{"compound": "SiH3Cl* dissociation to SiH2Cl* + H* on the Ru/Si termination of CsCl-type RuSi(110), Cl-precovered at 7.2 nm⁻²", "system": "0.97 nm² of surface per periodic cell", "method": "harmonic transition-state theory on optB88-vdW//rev-vdW-DF2", "remark": "the same calculation in rev-vdW-DF2 missed its lab check on clean surfaces' barriers; the layer rearranges into a higher form than its reference, and a lower one may exist; the surface itself rearranges", "log10 of the forward rate constant in s⁻¹ (200 °C)": 10.5, "log10 of the forward rate constant in s⁻¹ (300 °C)": 11.0, "log10 of the forward rate constant in s⁻¹ (400 °C)": 11.3}
{"compound": "bond scission in SiH3SiH2* to give SiH3* and SiH2* on Si-terminated Mo3Si(110) with a pre-existing Cl adlayer of 4.4 atoms per nm²", "system": "1.35 nm² of surface per periodic cell", "method": "harmonic transition-state theory on optB88-vdW//rev-vdW-DF2", "remark": "the same calculation in rev-vdW-DF2 missed its lab check on clean surfaces' barriers; the layer rearranges into a higher form than its reference, and a lower one may exist; an adsorbate has partly split; an adsorbed state may be short-lived", "log10 of the forward rate constant in s⁻¹ (200 °C)": 9.5, "log10 of the forward rate constant in s⁻¹ (300 °C)": 10.1, "log10 of the forward rate constant in s⁻¹ (400 °C)": 10.6}
{"compound": "SiHCl3* dissociation to SiCl3* + H* over Si-precovered, Si-terminated CoSi2(111) (16.1 adatoms/nm²)", "system": "1.12 nm² of surface per periodic cell", "method": "harmonic transition-state theory on optB88-vdW//rev-vdW-DF2", "remark": "the same calculation in rev-vdW-DF2 missed its lab check on clean surfaces' barriers; may be too fast, as any rise to the separated fragments isn't counted", "log10 of the forward rate constant in s⁻¹ (200 °C)": 5.8, "log10 of the forward rate constant in s⁻¹ (300 °C)": 7.0, "log10 of the forward rate constant in s⁻¹ (400 °C)": 7.8, "log10 of the reaction probability per collision from the gas (300 °C)": -5.2}
{"compound": "the reaction acac* → CH3C(O)CHC(CH2)O* + H* on Al-terminated Ni2Al3(10-11)", "system": "acac: acetylacetonate", "method": "harmonic transition-state theory on rev-vdW-DF2", "remark": "this method missed its lab check on barriers", "log10 of the forward rate constant in s⁻¹ (200 °C)": 5.5, "log10 of the forward rate constant in s⁻¹ (300 °C)": 6.7, "log10 of the forward rate constant in s⁻¹ (400 °C)": 7.6, "log10 of the backward rate constant in s⁻¹ (300 °C, per site at unit coverages)": 0.3}
{"compound": "reaction SiH3Cl* → SiH2Cl* + H* on Si-terminated IrSi(011) (axes b < a < c) precovered with 8.9 Cl per nm²", "system": "1.57 nm² of surface per periodic cell", "method": "harmonic transition-state theory on r2SCAN+rVV10//rev-vdW-DF2", "remark": "the same calculation in rev-vdW-DF2 missed its lab check on clean surfaces' barriers; the saddle has no imaginary mode on a rigid slab; DFT didn't follow the whole path", "log10 of the forward rate constant in s⁻¹ (200 °C)": 4.7, "log10 of the forward rate constant in s⁻¹ (300 °C)": 5.7, "log10 of the forward rate constant in s⁻¹ (400 °C)": 6.5}
{"compound": "elementary reaction Ti(CH3)Cl3* → Ti(CH3)Cl2* + Cl* on the Si-terminated (111) surface of C54-phase TiSi2 at a preadsorbed Ti coverage of 17.6 nm⁻²", "system": "1.36 nm² of surface per periodic cell", "method": "harmonic transition-state theory on optB88-vdW//rev-vdW-DF2", "remark": "the same calculation in rev-vdW-DF2 missed its lab check on clean surfaces' barriers; the program warned about an electronic state; it may split as it lands; may be too fast, as any rise to the separated fragments isn't counted", "log10 of the forward rate constant in s⁻¹ (200 °C)": 11.0, "log10 of the forward rate constant in s⁻¹ (300 °C)": 11.3, "log10 of the forward rate constant in s⁻¹ (400 °C)": 11.6}
{"compound": "CH3O(ads) → CH3(ads) + O(ads) on Al/Cu-terminated η2-CuAl(001) in the b < c < a axis setting", "method": "harmonic transition-state theory on RPBE//rev-vdW-DF2", "log10 of the forward rate constant in s⁻¹ (200 °C)": -0.5, "log10 of the forward rate constant in s⁻¹ (300 °C)": 2.2, "log10 of the forward rate constant in s⁻¹ (400 °C)": 4.1, "log10 of the backward rate constant in s⁻¹ (300 °C, per site at unit coverages)": -6.8}
{"compound": "the reaction Rh(C2H4)2(acac)* → Rh(C2H4)(acac)* + C2H4* on Rh(111) precovered with 15.9 Zn per nm²", "system": "1.57 nm² cell, acac: acetylacetonate", "method": "harmonic transition-state theory on rev-vdW-DF2", "remark": "this method missed its lab check on clean surfaces' barriers; may be too fast, as any rise to the separated fragments isn't counted", "log10 of the forward rate constant in s⁻¹ (200 °C)": 7.1, "log10 of the forward rate constant in s⁻¹ (300 °C)": 8.4, "log10 of the forward rate constant in s⁻¹ (400 °C)": 9.3, "log10 of the reaction probability per collision from the gas (300 °C)": -3.0}
{"compound": "splitting of chemisorbed CH2CC into adsorbed CHCC and a hydrogen adatom on Al-terminated NiAl(100)", "method": "harmonic transition-state theory on r2SCAN+rVV10//rev-vdW-DF2", "remark": "the same calculation in rev-vdW-DF2 missed its lab check on barriers", "log10 of the forward rate constant in s⁻¹ (200 °C)": -1.5, "log10 of the forward rate constant in s⁻¹ (300 °C)": 1.2, "log10 of the forward rate constant in s⁻¹ (400 °C)": 3.1, "log10 of the backward rate constant in s⁻¹ (300 °C, per site at unit coverages)": -1.1}
{"compound": "Hf(HCl)NCl* fragmentation step giving HfNCl* + HCl* on a HfN(100) slab with an Hf/N mixed termination", "method": "harmonic transition-state theory on rev-vdW-DF2", "remark": "this method missed its lab check on barriers; freeing the products takes more than this barrier; a reactant or product has no intact minimum", "log10 of the forward rate constant in s⁻¹ (200 °C)": 10.2, "log10 of the forward rate constant in s⁻¹ (300 °C)": 10.7, "log10 of the forward rate constant in s⁻¹ (400 °C)": 11.0}
{"compound": "N2H4* → NH2NH* + H* on Ru(0001) precovered with 1.3 dmbd nm⁻²", "system": "1.59 nm² cell, dmbd: 2,3-dimethylbutadiene", "method": "harmonic transition-state theory on RPBE//rev-vdW-DF2", "log10 of the forward rate constant in s⁻¹ (200 °C)": 5.5, "log10 of the forward rate constant in s⁻¹ (300 °C)": 6.9, "log10 of the forward rate constant in s⁻¹ (400 °C)": 7.9, "log10 of the backward rate constant in s⁻¹ (300 °C, per site at unit coverages)": 0.7}
{"compound": "surface reaction ZrCpCl3* + AlI2* → ZrCpCl2* + AlClI2* on the Al-terminated (110) surface of D0_23 ZrAl3", "method": "harmonic transition-state theory on rev-vdW-DF2", "remark": "this method missed its lab check on barriers", "log10 of the forward rate constant in s⁻¹ (200 °C, per site at unit coverages)": 9.7, "log10 of the forward rate constant in s⁻¹ (300 °C, per site at unit coverages)": 10.1, "log10 of the forward rate constant in s⁻¹ (400 °C, per site at unit coverages)": 10.4, "log10 of the backward rate constant in s⁻¹ (300 °C, per site at unit coverages)": 6.4}
{"compound": "reaction Al(CH3)Cl* → AlCl* + CH3* on Al/Cu-terminated θ-CuAl2(101)", "method": "harmonic transition-state theory on optB88-vdW//rev-vdW-DF2", "remark": "the same calculation in rev-vdW-DF2 missed its lab check on barriers", "log10 of the forward rate constant in s⁻¹ (200 °C)": 4.2, "log10 of the forward rate constant in s⁻¹ (300 °C)": 5.5, "log10 of the forward rate constant in s⁻¹ (400 °C)": 6.4, "log10 of the backward rate constant in s⁻¹ (300 °C, per site at unit coverages)": 6.8}
{"compound": "dissociation of adsorbed CH3CH(CH3)OH into adsorbed CH3C(CH3)OH and H on O-precovered Mo(110) (10.7 O atoms per nm²)", "system": "1.12 nm² of surface per periodic cell", "method": "harmonic transition-state theory on optB88-vdW//rev-vdW-DF2", "remark": "the same calculation in rev-vdW-DF2 missed its lab check on clean surfaces' barriers; the layer has a lower arrangement that the search missed; may be too fast, as any rise to the separated fragments isn't counted", "log10 of the forward rate constant in s⁻¹ (200 °C)": -2.0, "log10 of the forward rate constant in s⁻¹ (300 °C)": 0.5, "log10 of the forward rate constant in s⁻¹ (400 °C)": 2.2}
{"compound": "reaction Ni(CH2CHCH2)(Cp)* → Ni(cyclo[CCHCHCHCH])(CH2CHCH2)* + H* on Si-terminated NiSi2(111) precovered with 15.6 Ni per nm²", "system": "1.15 nm² of surface per periodic cell", "method": "harmonic transition-state theory on r2SCAN+rVV10//rev-vdW-DF2", "remark": "the same calculation in rev-vdW-DF2 missed its lab check on clean surfaces' barriers; may be too fast, as any rise to the separated fragments isn't counted", "log10 of the forward rate constant in s⁻¹ (200 °C)": 3.5, "log10 of the forward rate constant in s⁻¹ (300 °C)": 5.2, "log10 of the forward rate constant in s⁻¹ (400 °C)": 6.5, "log10 of the reaction probability per collision from the gas (300 °C)": 0.0}
{"compound": "the reaction SiH3N(CH3)2* → SiH2N(CH3)2* + H* on Si-terminated PtSi(011) (axes b < a < c) precovered with 5.1 F per nm²", "system": "1.58 nm² cell", "method": "harmonic transition-state theory on rev-vdW-DF2", "remark": "this method missed its lab check on clean surfaces' barriers; the surface itself rearranges; the layer rearranges into a higher form than its reference, and a lower one may exist; DFT didn't follow the whole path; may be too fast, as any rise to the separated fragments isn't counted", "log10 of the forward rate constant in s⁻¹ (200 °C)": 7.4, "log10 of the forward rate constant in s⁻¹ (300 °C)": 8.1, "log10 of the forward rate constant in s⁻¹ (400 °C)": 8.6}
{"compound": "Mo(NH2)(PF3)_ads → Mo(PF3)_ads + NH2_ads on Mo2N(001) (β phase, Mo/N surface termination)", "method": "harmonic transition-state theory on RPBE//rev-vdW-DF2", "remark": "only an estimate, as no saddle converged", "log10 of the forward rate constant in s⁻¹ (200 °C)": 5.4, "log10 of the forward rate constant in s⁻¹ (300 °C)": 6.8, "log10 of the forward rate constant in s⁻¹ (400 °C)": 7.8}
{"compound": "reaction Ir(MeCp)(chd)* + H* → Ir(chd)* + MeCpH* on Ir(211) precovered with 5.5 H per nm²", "system": "1.82 nm² cell, MeCpH: 1-methylcyclopentadiene, chd: 1,3-cyclohexadiene", "method": "harmonic transition-state theory on RPBE//rev-vdW-DF2", "remark": "an adsorbate's ring lies on the surface, and has nearly left its metal; the barrier may be too low, as DFT didn't follow the whole path; a lower path may have been missed; may be too fast, as any rise to the separated fragments isn't counted", "log10 of the forward rate constant in s⁻¹ (200 °C, per site at unit coverages)": 7.2, "log10 of the forward rate constant in s⁻¹ (300 °C, per site at unit coverages)": 8.3, "log10 of the forward rate constant in s⁻¹ (400 °C, per site at unit coverages)": 9.1}
{"compound": "the reaction CH2CH* → C2H2* + H* on Si-terminated HfSi(210) (axes b < c < a)", "method": "harmonic transition-state theory on optB88-vdW//rev-vdW-DF2", "remark": "the same calculation in rev-vdW-DF2 missed its lab check on barriers", "log10 of the forward rate constant in s⁻¹ (200 °C)": 2.6, "log10 of the forward rate constant in s⁻¹ (300 °C)": 4.4, "log10 of the forward rate constant in s⁻¹ (400 °C)": 5.7, "log10 of the backward rate constant in s⁻¹ (300 °C, per site at unit coverages)": 6.6}
{"compound": "surface reaction CH2C(ads) → CHC(ads) + H(ads) on ScSi(010) with mixed Sc/Si termination (c < a < b)", "method": "harmonic transition-state theory on r2SCAN+rVV10//rev-vdW-DF2", "remark": "the same calculation in rev-vdW-DF2 missed its lab check on barriers", "log10 of the forward rate constant in s⁻¹ (200 °C)": 3.8, "log10 of the forward rate constant in s⁻¹ (300 °C)": 5.4, "log10 of the forward rate constant in s⁻¹ (400 °C)": 6.5, "log10 of the backward rate constant in s⁻¹ (300 °C, per site at unit coverages)": 5.7}
{"compound": "the reaction SiH3CH3* → SiH2CH3* + H* on Ni/Si-terminated NiSi(111) precovered with 0.6 iPr-dad per nm²", "system": "1.54 nm² cell, iPr-dad: 1,4-diisopropyl-1,4-diazabutadiene", "method": "harmonic transition-state theory on rev-vdW-DF2", "remark": "this method missed its lab check on clean surfaces' barriers; an adsorbed state may be short-lived; the saddle is mainly another motion than the bond's breaking", "log10 of the forward rate constant in s⁻¹ (200 °C)": 9.1, "log10 of the forward rate constant in s⁻¹ (300 °C)": 9.5, "log10 of the forward rate constant in s⁻¹ (400 °C)": 9.8}
{"compound": "ring ligand detachment from adsorbed Ru(cyclo[CCHCHCHCH]) to form Ru* and cyclo[CCHCHCHCH]* on the mixed Al–Ru termination of RuAl(110)", "method": "harmonic transition-state theory on RPBE//rev-vdW-DF2", "remark": "an adsorbate's ring lies on the surface, and has nearly left its metal; no saddle, and the path may rise further", "log10 of the forward rate constant in s⁻¹ (200 °C)": -4.8, "log10 of the forward rate constant in s⁻¹ (300 °C)": -1.6, "log10 of the forward rate constant in s⁻¹ (400 °C)": 0.6}
{"compound": "Si loss from SiOCH(CH3)2* to give CH3CH(CH3)O* and Si* on Si/Ti-terminated Ti5Si3(0001)", "method": "harmonic transition-state theory on RPBE//rev-vdW-DF2", "remark": "the program warned about an electronic state", "log10 of the forward rate constant in s⁻¹ (200 °C)": 10.2, "log10 of the forward rate constant in s⁻¹ (300 °C)": 10.6, "log10 of the forward rate constant in s⁻¹ (400 °C)": 11.0, "log10 of the backward rate constant in s⁻¹ (300 °C, per site at unit coverages)": 3.0}
{"compound": "the reaction CH3NH* → CH2NH* + H* on Mo/Si-terminated tetragonal MoSi2(110)", "method": "harmonic transition-state theory on RPBE//rev-vdW-DF2", "log10 of the forward rate constant in s⁻¹ (200 °C)": 2.4, "log10 of the forward rate constant in s⁻¹ (300 °C)": 4.2, "log10 of the forward rate constant in s⁻¹ (400 °C)": 5.5, "log10 of the backward rate constant in s⁻¹ (300 °C, per site at unit coverages)": 5.3}